DFT results

crystal  space group  theory  result
Li$_{2}$CuSn$_{2}$ intermetallic  I4$_{1}$/amd, tetragonal  r2SCAN  Cu 3d electron count per atom (filled states) 9.8; Cu 3d-band center vs. E$_{F}$ (occupied states) -3.14 eV; Sn 5s electron count per atom (filled states) 1.5; Sn 5s-band center vs. E$_{F}$ (occupied states) -7.24 eV; Sn 5p electron count per atom (filled states) 3.2; Sn 5p-band center vs. E$_{F}$ (occupied states) -2.47 eV
platinum disulfide  Fd$\bar{3}$m, cubic  r2SCAN  Pt 5d electron count per atom (filled states) 8.2; centre of gravity of the occupied Pt 5d states with respect to the top of the valence band -3.68 eV; S 3p electron count per atom (filled states) 4.4; centre of gravity of the occupied S 3p states with respect to the top of the valence band -2.98 eV
Ti6C3O2  C2/m  r2SCAN  Ti 3d electron count per atom (filled states) 2.7; Ti 3d-band center vs. E$_{F}$ (occupied states) -3.20 eV; C 2p electron count per atom (filled states) 3.4; C 2p-band center vs. E$_{F}$ (occupied states) -4.02 eV; O 2p electron count per atom (filled states) 5.0; O 2p-band center vs. E$_{F}$ (occupied states) -7.28 eV
Hf$_{3}$CBi  Cmcm, orthorhombic  r2SCAN  Hf 5d electron count per atom (filled states) 3.1; Hf 5d-band center vs. E$_{F}$ (occupied states) -2.56 eV; C 2p electron count per atom (filled states) 3.3; C 2p-band center vs. E$_{F}$ (occupied states) -3.76 eV; Bi 6s electron count per atom (filled states) 1.5; Bi 6s-band center vs. E$_{F}$ (occupied states) -12.14 eV
Ga$_{2}$Sn$_{3}$Br$_{8}$ (gallium tin bromide)  C2/m, monoclinic  r2SCAN+rVV10  Ga 4s electron count per atom (filled states) 1.9; centre of gravity of the occupied Ga 4s states with respect to the top of the valence band -3.49 eV; Ga 4p electron count per atom (filled states) 1.0; Sn 5s electron count per atom (filled states) 1.9; centre of gravity of the occupied Sn 5s states with respect to the top of the valence band -5.56 eV; Sn 5p electron count per atom (filled states) 1.5
La$_{3}$Mg intermetallic  I4/mmm, tetragonal  r2SCAN  La 5d electron count per atom (filled states) 2.5; La 5d-band center vs. E$_{F}$ (occupied states) -0.83 eV; La 4f electron count per atom (filled states) 0.1; La 4f-band center vs. E$_{F}$ (occupied states) -0.56 eV
SrFeTeO$_{6}$  C2, monoclinic  r2SCAN+U  O 2p electron count per atom (filled states) 5.0; centre of gravity of the occupied O 2p states with respect to the top of the valence band -2.79 eV
SrLaAgS3  Pnma  r2SCAN+rVV10  Ag 4d electron count per atom (filled states) 9.8; centre of gravity of the occupied Ag 4d states with respect to the top of the valence band -3.67 eV; La 5d electron count per atom (filled states) 1.9; La 4f electron count per atom (filled states) 0.2; centre of gravity of the occupied La 4f states with respect to the top of the valence band -1.23 eV; S 3p electron count per atom (filled states) 5.0
LaIrCuGa5  Imm2  r2SCAN  Cu 3d electron count per atom (filled states) 9.6; Cu 3d-band center vs. E$_{F}$ (occupied states) -3.97 eV; Ga 4s electron count per atom (filled states) 1.1; Ga 4s-band center vs. E$_{F}$ (occupied states) -6.79 eV; Ga 4p electron count per atom (filled states) 2.1; Ga 4p-band center vs. E$_{F}$ (occupied states) -3.88 eV
InSn$_{2}$Bi intermetallic  I4/mmm, tetragonal  r2SCAN+rVV10  In 5s electron count per atom (filled states) 1.3; In 5s-band center vs. E$_{F}$ (occupied states) -5.17 eV; In 5p electron count per atom (filled states) 1.9; In 5p-band center vs. E$_{F}$ (occupied states) -3.42 eV; Sn 5s electron count per atom (filled states) 1.5; Sn 5s-band center vs. E$_{F}$ (occupied states) -6.89 eV
YPtAgAu  F-43m  r2SCAN  Y 4d electron count per atom (filled states) 2.1; Y 4d-band center vs. E$_{F}$ (occupied states) -3.14 eV; Pt 5d electron count per atom (filled states) 9.2; Pt 5d-band center vs. E$_{F}$ (occupied states) -2.65 eV; Ag 4d electron count per atom (filled states) 9.8; Ag 4d-band center vs. E$_{F}$ (occupied states) -4.62 eV
Ta$_{2}$Nb$_{3}$In intermetallic  P4/mmm, tetragonal  r2SCAN  In 5p electron count per atom (filled states) 2.3; In 5p-band center vs. E$_{F}$ (occupied states) -2.72 eV